Calculated properties

[scalar-relativistic r2SCAN] isolated neutral Hf–Ta diatomic system, lowest state identified, spin-unrestricted SCF: ⟨S²⟩ at 0.9 Å = 0.75, ⟨S²⟩ at 1 Å = 0.75, ⟨S²⟩ at 1.1 Å = 0.75, ⟨S²⟩ at 1.2 Å = 0.76, ⟨S²⟩ at 1.3 Å = 0.75, ⟨S²⟩ at 1.4 Å = 0.75
[scalar-relativistic r2SCAN] isolated neutral Ru–I diatomic system, lowest state identified, spin-unrestricted SCF: ⟨S²⟩ at 2.4 Å = 3.77
[scalar-relativistic r2SCAN] isolated neutral N–Pt diatomic system, lowest state identified, spin-unrestricted SCF: ⟨S²⟩ at 0.5 Å = 3.76, ⟨S²⟩ at 0.6 Å = 3.76, ⟨S²⟩ at 0.7 Å = 0.76, ⟨S²⟩ at 0.8 Å = 0.76, ⟨S²⟩ at 0.9 Å = 0.75, ⟨S²⟩ at 1 Å = 0.75
[scalar-relativistic r2SCAN] isolated neutral He–O diatomic system, lowest state identified, spin-unrestricted SCF: ⟨S²⟩ at 0.25 Å = 0.00, ⟨S²⟩ at 0.3 Å = 0.00, ⟨S²⟩ at 0.35 Å = 0.00, ⟨S²⟩ at 0.4 Å = 0.00, ⟨S²⟩ at 0.45 Å = 0.00, ⟨S²⟩ at 0.5 Å = 0.00
[scalar-relativistic r2SCAN] isolated neutral Cl–Os diatomic system, lowest state identified, spin-unrestricted SCF: ⟨S²⟩ at 0.7 Å = 0.75, ⟨S²⟩ at 0.8 Å = 0.75, ⟨S²⟩ at 0.9 Å = 3.76, ⟨S²⟩ at 1 Å = 3.76, ⟨S²⟩ at 1.1 Å = 0.76, ⟨S²⟩ at 1.2 Å = 0.76
[scalar-relativistic r2SCAN] isolated neutral Ni–Ru diatomic system, lowest state identified, spin-unrestricted SCF: ⟨S²⟩ at 0.3 Å = 2.01, ⟨S²⟩ at 0.35 Å = 2.01, ⟨S²⟩ at 0.4 Å = 2.01, ⟨S²⟩ at 0.45 Å = 2.01, ⟨S²⟩ at 0.5 Å = 2.01, ⟨S²⟩ at 0.6 Å = 2.03
[scalar-relativistic r2SCAN] isolated neutral B–Cr diatomic system, lowest state identified, spin-unrestricted SCF: ⟨S²⟩ at 1.4 Å = 3.86, ⟨S²⟩ at 1.5 Å = 3.97, ⟨S²⟩ at 1.6 Å = 8.93
[scalar-relativistic r2SCAN] an isolated pair of neutral Br and Kr atoms, lowest electronic state found, spin-unrestricted: ⟨S²⟩ at 1.3 Å = 0.75, ⟨S²⟩ at 1.4 Å = 0.75, ⟨S²⟩ at 1.5 Å = 0.75, ⟨S²⟩ at 1.6 Å = 0.75, ⟨S²⟩ at 1.8 Å = 0.75, ⟨S²⟩ at 2 Å = 0.75
[scalar-relativistic r2SCAN] isolated neutral Ne–I diatomic system, lowest state identified, spin-unrestricted SCF: ⟨S²⟩ at 0.5 Å = 0.76, ⟨S²⟩ at 0.6 Å = 0.76, ⟨S²⟩ at 0.7 Å = 0.75, ⟨S²⟩ at 0.8 Å = 0.76, ⟨S²⟩ at 0.9 Å = 0.76, ⟨S²⟩ at 1 Å = 0.76
[scalar-relativistic r2SCAN] isolated neutral O–Cs diatomic system, lowest state identified, spin-unrestricted SCF: ⟨S²⟩ at 1.1 Å = 0.75, ⟨S²⟩ at 1.2 Å = 0.75, ⟨S²⟩ at 1.3 Å = 0.75, ⟨S²⟩ at 1.4 Å = 0.75, ⟨S²⟩ at 1.5 Å = 0.75, ⟨S²⟩ at 1.6 Å = 0.75
[scalar-relativistic r2SCAN] isolated neutral Ca–In diatomic system, lowest state identified, spin-unrestricted SCF: ⟨S²⟩ at 0.25 Å = 0.75, ⟨S²⟩ at 0.3 Å = 0.75, ⟨S²⟩ at 0.35 Å = 0.75, ⟨S²⟩ at 0.4 Å = 0.75, ⟨S²⟩ at 0.45 Å = 0.76, ⟨S²⟩ at 0.5 Å = 3.76
[scalar-relativistic r2SCAN] an isolated pair of neutral Mg and Se atoms, lowest electronic state found, spin-unrestricted: ⟨S²⟩ at 1.1 Å = 0.00, ⟨S²⟩ at 1.2 Å = 0.00, ⟨S²⟩ at 1.3 Å = 0.00, ⟨S²⟩ at 1.4 Å = 0.00, ⟨S²⟩ at 1.5 Å = 0.00, ⟨S²⟩ at 1.6 Å = 0.00
[scalar-relativistic r2SCAN] isolated neutral Ti–Rb diatomic system, lowest state identified, spin-unrestricted SCF: ⟨S²⟩ at 0.25 Å = 0.76, ⟨S²⟩ at 0.3 Å = 3.75, ⟨S²⟩ at 0.35 Å = 1.44, ⟨S²⟩ at 0.4 Å = 0.78, ⟨S²⟩ at 0.45 Å = 0.77, ⟨S²⟩ at 0.5 Å = 0.77
[scalar-relativistic r2SCAN] isolated neutral Fe–Ru diatomic system, lowest state identified, spin-unrestricted SCF: ⟨S²⟩ at 2 Å = 12.08
[scalar-relativistic r2SCAN] isolated neutral O–Pb diatomic system, lowest state identified, spin-unrestricted SCF: ⟨S²⟩ at 0.2 Å = 2.02, ⟨S²⟩ at 0.25 Å = 2.01, ⟨S²⟩ at 0.3 Å = 2.01, ⟨S²⟩ at 0.35 Å = 2.01, ⟨S²⟩ at 0.4 Å = 2.01, ⟨S²⟩ at 0.45 Å = 2.01
[scalar-relativistic r2SCAN] isolated neutral Cr–Cs diatomic system, lowest state identified, spin-unrestricted SCF: ⟨S²⟩ at 0.7 Å = 0.75, ⟨S²⟩ at 0.8 Å = 0.76, ⟨S²⟩ at 0.9 Å = 0.76, ⟨S²⟩ at 1 Å = 0.76, ⟨S²⟩ at 1.1 Å = 0.76, ⟨S²⟩ at 1.2 Å = 3.76
[scalar-relativistic r2SCAN] an isolated pair of neutral H and Re atoms, lowest electronic state found, spin-unrestricted: ⟨S²⟩ at 0.7 Å = 6.03, ⟨S²⟩ at 0.8 Å = 6.03, ⟨S²⟩ at 0.9 Å = 6.03, ⟨S²⟩ at 1 Å = 6.03, ⟨S²⟩ at 1.1 Å = 6.03, ⟨S²⟩ at 1.2 Å = 6.03
[scalar-relativistic r2SCAN] an isolated pair of neutral Ne and Pb atoms, lowest electronic state found, spin-unrestricted: ⟨S²⟩ at 1.2 Å = 2.01, ⟨S²⟩ at 1.3 Å = 2.01, ⟨S²⟩ at 1.4 Å = 2.01, ⟨S²⟩ at 1.5 Å = 2.01, ⟨S²⟩ at 1.6 Å = 2.01, ⟨S²⟩ at 1.8 Å = 2.01
[scalar-relativistic r2SCAN] isolated neutral Al–I diatomic system, lowest state identified, spin-unrestricted SCF: ⟨S²⟩ at 2 Å = 0.00, ⟨S²⟩ at 2.2 Å = 0.00
[scalar-relativistic r2SCAN] isolated neutral S–Ag diatomic system, lowest state identified, spin-unrestricted SCF: ⟨S²⟩ at 0.25 Å = 0.75, ⟨S²⟩ at 0.3 Å = 3.77, ⟨S²⟩ at 0.35 Å = 0.75, ⟨S²⟩ at 0.4 Å = 0.75, ⟨S²⟩ at 0.45 Å = 0.75, ⟨S²⟩ at 0.5 Å = 0.75
[scalar-relativistic r2SCAN] isolated neutral Ca–Lu diatomic system, lowest state identified, spin-unrestricted SCF: ⟨S²⟩ at 0.7 Å = 3.76, ⟨S²⟩ at 0.8 Å = 0.76, ⟨S²⟩ at 0.9 Å = 0.76, ⟨S²⟩ at 1 Å = 0.75, ⟨S²⟩ at 1.1 Å = 0.75, ⟨S²⟩ at 1.2 Å = 3.76
[scalar-relativistic r2SCAN] isolated neutral B–Ar diatomic system, lowest state identified, spin-unrestricted SCF: ⟨S²⟩ at 2.2 Å = 0.76, ⟨S²⟩ at 2.4 Å = 0.76, ⟨S²⟩ at 2.6 Å = 0.76, ⟨S²⟩ at 2.8 Å = 0.76, ⟨S²⟩ at 3 Å = 0.76
[scalar-relativistic r2SCAN] isolated neutral Al–Cu diatomic system, lowest state identified, spin-unrestricted SCF: ⟨S²⟩ at 0.5 Å = 2.01, ⟨S²⟩ at 0.6 Å = 2.01, ⟨S²⟩ at 0.7 Å = 6.00, ⟨S²⟩ at 0.8 Å = 2.59, ⟨S²⟩ at 0.9 Å = 2.09, ⟨S²⟩ at 1 Å = 2.01
[scalar-relativistic r2SCAN] isolated neutral H–Ta diatomic system, lowest state identified, spin-unrestricted SCF: ⟨S²⟩ at 0.7 Å = 2.01, ⟨S²⟩ at 0.8 Å = 2.01, ⟨S²⟩ at 0.9 Å = 6.00, ⟨S²⟩ at 1 Å = 6.00, ⟨S²⟩ at 1.1 Å = 6.01, ⟨S²⟩ at 1.2 Å = 6.01